Calculations on BaNi2Al3 (space group Cmcm) with r2SCAN yield a Bader volume averaged over Ba sites of 25.3 Å^3, a Bader volume averaged over Ni sites of 22.7 Å^3 and a Bader volume averaged over Al sites of 12.4 Å^3.

Calculations on Pd2PtAg (space group Cmmm) with r2SCAN yield a Bader volume averaged over Pd sites of 15.0 Å^3, a Bader volume averaged over Pt sites of 17.2 Å^3 and a Bader volume averaged over Ag sites of 14.5 Å^3.

With r²SCAN+rVV10, we obtain for Tl3RuBr6 (space group P21/c) a Bader volume averaged over Tl sites of 30.7 Å^3, a Bader volume averaged over Ru sites of 14.8 Å^3 and a Bader volume averaged over Br sites of 33.9 Å^3.

Calculations on Ca2SnS4 (space group Pnma) with r²SCAN+rVV10 yield a Bader volume averaged over Ca sites of 13.6 Å^3, a Bader volume averaged over Sn sites of 18.7 Å^3 and a Bader volume averaged over S sites of 34.7 Å^3.

Calculations on Ag2CuFeF7 (space group C2/c) with r²SCAN+U yield a Bader volume averaged over Ag sites of 19.6 Å^3, a Bader volume averaged over Cu sites of 9.0 Å^3, a Bader volume averaged over Fe sites of 7.1 Å^3 and a Bader volume averaged over F sites of 13.1 Å^3.

Calculations on Y4BiPSe2 (space group P2/m) with r²SCAN+rVV10 yield a Bader volume averaged over Y sites of 16.1 Å^3, a Bader volume averaged over Bi sites of 39.7 Å^3, a Bader volume averaged over P sites of 32.2 Å^3 and a Bader volume averaged over Se sites of 33.0 Å^3.

Calculations on scheelite-type calcium selenate with r2SCAN yield a Bader volume averaged over Ca sites of 11.8 Å^3, a Bader volume averaged over Se sites of 7.3 Å^3 and a Bader volume averaged over O sites of 13.8 Å^3.

Calculations on Y3PdPt2InSn2 (space group Amm2) with r2SCAN yield a Bader volume averaged over Y sites of 15.2 Å^3, a Bader volume averaged over Pd sites of 21.8 Å^3, a Bader volume averaged over Pt sites of 28.5 Å^3, a Bader volume averaged over In sites of 22.2 Å^3 and a Bader volume averaged over Sn sites of 23.8 Å^3.

Calculations on Ti6CrGa2 (space group P-62m) with r2SCAN yield a Bader volume averaged over Ti sites of 13.2 Å^3, a Bader volume averaged over Cr sites of 22.1 Å^3 and a Bader volume averaged over Ga sites of 23.5 Å^3.

Calculations on AgAu6Zn3 (space group P21/m) with r2SCAN yield a Bader volume averaged over Ag sites of 15.9 Å^3, a Bader volume averaged over Au sites of 19.1 Å^3 and a Bader volume averaged over Zn sites of 11.1 Å^3.

Calculations on Ba3MgRh2O9 (space group P63/mmc) with r2SCAN yield a Bader volume averaged over Ba sites of 21.8 Å^3, a Bader volume averaged over Mg sites of 4.5 Å^3, a Bader volume averaged over Rh sites of 10.0 Å^3 and a Bader volume averaged over O sites of 12.6 Å^3.

Calculations on LaMg2AuSn (space group I4mm) with r2SCAN yield a Bader volume averaged over La sites of 25.2 Å^3, a Bader volume averaged over Mg sites of 7.6 Å^3, a Bader volume averaged over Au sites of 42.1 Å^3 and a Bader volume averaged over Sn sites of 41.6 Å^3.